Computed values

## (101) surface of α-cristobalite SiO2 with a single-silanol density of 4.9 nm⁻², Ga atom (bonded to 3 Br, and to O of the surface) of intact adsorbed GaBr3, coverage = 0.61/nm2
r2SCAN ΔSCF on r2SCAN+rVV10 geometries results
remark: not checked against measurements
Ga 2p3/2 binding energy shift relative to Ga bonded to 3 Br in gas-phase GaBr3: -1.36 eV
initial-state component of the Ga 2p3/2 binding energy shift with respect to Ga coordinated by 3 Br atoms in gaseous GaBr3: -0.82 eV
screening contribution to the Ga 2p3/2 binding energy shift with respect to Ga bound to 3 Br atoms in gaseous GaBr3: -0.54 eV

## Ti-substituted Pca2₁ HfO2, 6.25% of cation sites, (001)-oriented film at 0% epitaxial strain, biaxial, one Hf30Ti2O64 special quasirandom structure, uniform switching through the Pbcm phase, oxygen ions passing through the cation planes
r²SCAN results
remark: not checked against measurements
switching barrier Eb: 169.5 meV per formula unit
energy of the polarization-reversed state with respect to the starting state, for a fixed dopant arrangement: 0.1 meV per formula unit
½ΔP on switching, c-axis component: 70.8 μC/cm²

## amorphous In-Ga oxide (In:Ga = 1:5), Ga atom (bonded to 5 O; to 4 O without the defect; 3.80 Å from the defect) at an O vacancy holding one H (charge +1; as H on metal; the missing O was bonded to 3 Ga; nearest metals Ga at 1.8 Å, Ga at 2.0 Å, Ga at 2.1 Å, Ga at 3.1 Å and Ga at 3.6 Å)
HSE06 on r2SCAN geometries results
remark: such values missed their lab check; a learned potential made the glass
⁷¹Ga NMR quadrupolar coupling parameter C_Q: -20.4 MHz

## Hacac adsorbed on Al/Ru-terminated RuAl(110), Hacac: acetylacetone (enol)
r2SCAN+rVV10//rev-vdW-DF2 results
remark: the same calculation in rev-vdW-DF2 missed its lab check; the slab's lower magnetic state isn't used
E_ads (negative if bound): -2.00 eV
E_f [CH4(g)/H2O(g)/H2(g) reference]: 4.02 eV

## MgO, Ti_Mg–Va_Mg pair, charge -2, spin 1, about C2v symmetry, nucleus: O with 6 Mg at 2.09 to 2.11 Å, 4.65 Å from the atom with the most spin, mean of 4 alike
DD-PBE0 on HSE06 geometries results
isotropic hyperfine interaction with the oxygen-17 nucleus: -0.37 MHz
¹⁷O anisotropic HFCC A_aniso (A∥ = A_iso + 2A_aniso): -0.13 MHz
¹⁷O quadrupole coupling constant: -0.08 MHz
spin-up minus spin-down electron count in the atom's Voronoi cell: 0.001 electrons

## wurtzite ZnO (P63mc), interstitial Ni, charge +2, 2 unpaired electrons, no free-carrier scattering, 1e20 defects/cm³
HSE06 (partly with r2SCAN force constants) + T-matrix and Boltzmann transport results
remark: the same calculation in r2SCAN missed its lab check on dopants that give free carriers; the defect's scattering is probably a little low; leaves out scattering by the defect's spin or reorientation; the longest shear waves are probably too slow
mean phonon-defect scattering rate τ⁻¹ at 0.5 THz from the force-constant perturbation VK alone: 0.026 ns⁻¹
mean phonon-defect scattering rate τ⁻¹ at 1 THz from the force-constant perturbation VK alone: 0.44 ns⁻¹

## SiH3Cl adsorbed on Si-terminated tetragonal MoSi2(112) precovered with 3.6 (Cp) per nm², A = 1.65 nm²
rev-vdW-DF2 results
remark: this method missed its lab check on clean surfaces; the search may have missed a lower arrangement of the layer; the clean surface's cell may differ in width
change in E_ads with respect to the pristine surface (positive = less strongly bound): 0.05 eV

## amorphous In-Zn-O with In:Zn = 5:1, O atom (bonded to 3 In and 1 Zn; 3.42 Å from the defect) at an O vacancy (charge +2; the missing O was bonded to 1 In and 2 Zn; nearest metals Zn at 2.0 Å, Zn at 2.1 Å, In at 2.3 Å, Zn at 3.2 Å and In at 3.6 Å)
r²SCAN results
remark: such values missed their lab check; a learned potential made the glass
C_Q(¹⁷O): 3.26 MHz
EFG asymmetry parameter η: 0.47

## amorphous In-Ga-Zn oxide (In:Ga:Zn = 1:2:1), Ga atom (bonded to 4 O at 1.82 to 1.90 Å) (the higher in coupling of 2 such), defect-free, quenched sample 6
r2SCAN with semicore states results
remark: such values missed their lab check; a learned potential made the glass
⁷¹Ga NMR quadrupolar coupling parameter C_Q: 17.7 MHz

## an extra Y atom in hydrogenated amorphous silicon, with 10% H, charge +1, mean over cells
HSE06 on r2SCAN geometries results
remark: not checked against measurements; a learned potential made the glass; a saddle is unconfirmed; the glass settles at the lowest site, which raises the barrier
energy barrier to migrate 10 Å from the most stable site: 2.22 eV

## La substitution for Hf at the (100) twin boundary in m-HfO2, Hf-site substitution at 3.9 Å from the boundary plane, charge -1, 1.10 nm² per solute atom
r²SCAN results
remark: not checked against measurements; no finite-size charge correction
ΔE_seg from a substitutional site in bulk HfO2 (negative = attractive): 0.00 eV

## gas-phase dissociative electron attachment e⁻ + Hf(CF3)(NMe2)3 → Hf(NMe2)3⁻ + CF3
r2SCAN-D4//ωB97X-D3(BJ) results
remark: not checked against measurements
0 K thermochemical threshold energy: 3.45 eV

## gaseous SiCl3(iPr-amd), name: trichloro(N,N'-diisopropylacetamidinato)silane
ωB97M-V//ωB97X-D3(BJ) results
N 2p character of the orbital vacated on vertical ionization: 80 %
C 2p character of the orbital vacated on vertical ionization: 10 %
RMS radius of the vertically ionized orbital: 1.9 Å

## β-Si3N4(10-10) after adsorption of 6.0 hydrogen atoms per nm² on the clean surface, cell area 1.32 nm²
r2SCAN+rVV10 results
remark: a rebuilt layer, which a real surface needn't reach; from a provisional projection
avg. ICOHP (N–Si back bonds, intact), before modification, surface N binding 1 added H: -10.63 eV
average N-Si back-bond ICOHP after surface modification (unbroken bonds, surface N with 1 added H): -8.51 eV

## reaction MoH2Cp2(g) + 5 O2(g) → Mo(s) + 10 CO(g) + 6 H2(g)
ωB97M-V with measured sublimation enthalpies results
remark: this method missed its lab check
reaction enthalpy at 298 K: -13.93 eV

## gas-phase reaction [Mg(OMe)2]2 → 2 Mg(OMe)2
a collision-limit estimate on r2SCAN-D4//PBE0-D3(BJ) results
remark: not checked against measurements
upper-bound log10 k(p→∞) at 200 °C, with k in s⁻¹: -13.6
upper-bound log10 k(p→∞) at 300 °C, with k in s⁻¹: -8.3
upper-bound log10 k(p→∞) at 400 °C, with k in s⁻¹: -4.5